At the PET-OMat-S (machine-learned potential) level, ordered AlSnSe1.5S0.5 [#42] (-1.5% uniaxial deformation along [010]) shows a lowest ω_opt(Γ) (< 0 if imaginary) of 41.47 cm⁻¹.
According to DFT-PBEsol, Zr2YN3 [#139] (-0.5% biaxial strain parallel to (001)) has a lowest ω_opt(Γ) (< 0 if imaginary) of 177.7 cm⁻¹.
At the PET-OMat-S (machine-learned potential) level, ordered In0.6Al0.4P0.4Sb0.6 [#160] (+3% uniaxial deformation along [1-100]) shows a lowest ω_opt(Γ) (< 0 if imaginary) of 25.34 cm⁻¹.
According to DFT-PBEsol, SnNaH [#11] has a lowest ω_opt(Γ) (< 0 if imaginary) of 81.70 cm⁻¹.
According to DFT-PBEsol, ordered In0.5Ga0.5S [#11] (+0.8% biaxial strain parallel to (010)) has a lowest ω_opt(Γ) (< 0 if imaginary) of 36.61 cm⁻¹.
At the DFT-PBEsol level, AcCuTeO6 [P312] (+3.6% shear strain between [11-20] and [0001]) shows a lowest ω_opt(Γ) (< 0 if imaginary) of 86.91 cm⁻¹.
At the PET-OMat-S (machine-learned potential) level, TaCo2As2 [P-3m1] shows a lowest ω_opt(Γ) (< 0 if imaginary) of 108.5 cm⁻¹.
At the hybrid DFT (HSE06) level, Mo4CoNb [#35] (+2.4% biaxial strain parallel to (001)) shows a lowest ω_opt(Γ) (< 0 if imaginary) of -63.88 cm⁻¹.
At the DFT-PBEsol level, Bi4Ga4CdTe [#160] (+3% biaxial strain parallel to (11-20)) shows a lowest ω_opt(Γ) (< 0 if imaginary) of 21.37 cm⁻¹.
At the DFT (r2SCAN) level, RbCdClBr2 [P21/m] (-1.5% biaxial strain in the (001) plane) shows a lowest ω_opt(Γ) (< 0 if imaginary) of 40.66 cm⁻¹, a mean high-frequency relative permittivity of 3.069 and an isotropically averaged refractive index n(λ → ∞) of 1.752.
According to DFT-PBEsol, Au3TaSSe3 [R3m] has a lowest ω_opt(Γ) (< 0 if imaginary) of 31.89 cm⁻¹.
At the DFT-PBEsol level, Ag2SrSe2 [#139] shows a lowest ω_opt(Γ) (< 0 if imaginary) of 47.95 cm⁻¹.
At the DFT (r2SCAN) level, CaSn2As [P4/mmm] shows a lowest ω_opt(Γ) (< 0 if imaginary) of 23.02 cm⁻¹.
At the MACE-MPA-0 (machine-learned potential) level, Pd3Zn [Pm-3m] shows a lowest ω_opt(Γ) (< 0 if imaginary) of 114.7 cm⁻¹.
According to rVV10, AgHSe [Aem2] (+3% biaxial strain in the (100) plane, other dimensions held) has a lowest ω_opt(Γ) (< 0 if imaginary) of 49.77 cm⁻¹.
According to HSE03, PdV2Si2 [#71] (using the Ti2PdSi2 cell parameters) has a lowest ω_opt(Γ) (< 0 if imaginary) of 99.84 cm⁻¹.